Compound & Symmetry & Method & Result \\
\hline
SrTi(PO$_{4}$)$_{2}$ & C2/m, No. 12 & r2SCAN & electron mass (along b) 1.2 m_e; electron mass (at 2° from c) 23 m_e \\
K$_{5}$NbO$_{4}$Cl$_{2}$ & Amm2, No. 38 & r2SCAN & electron mass (along a) 0.59 m_e; electron mass (along c) 0.60 m_e; electron mass (along b) 0.61 m_e \\
chalcopyrite-type LiPN$_{2}$ & - & r2SCAN & electron mass (in the ab plane) 0.50 m_e; electron mass (along c) 0.37 m_e \\
Gd$_{4}$Te$_{3}$Se$_{4}$ & C2/m, No. 12 & r2SCAN+rVV10 & electron mass (along [10−1]) 0.36 m_e; electron mass (along [101]) 1.6 m_e; electron mass (along b) 2.3 m_e \\
La$_{2}$Ag$_{2}$O$_{2}$TeSe & P4mm, No. 99 & r2SCAN & electron mass (in the ab plane) 0.32 m_e; electron mass (along c) 0.35 m_e \\
CsSc(SeO3)2 & Pnma & r2SCAN & electron mass (along b) 1.4 m_e; electron mass (along a) 3.8 m_e; electron mass (along c) 8.2 m_e \\
K$_{3}$DyAs$_{2}$S$_{8}$ & C2/c, No. 15 & r2SCAN+rVV10 & electron mass (at 4° from [101]) 0.84 m_e; electron mass (at 6° from [10−1]) 1.1 m_e; electron mass (along b) 1.7 m_e \\
Sr$_{2}$Mg$_{2}$Bi$_{3}$ & C2/m, No. 12 & r2SCAN+rVV10 & electron mass (at 20° from [101]) 0.15 m_e; electron mass (along b) 0.20 m_e; electron mass (along [10−1]) 0.36 m_e \\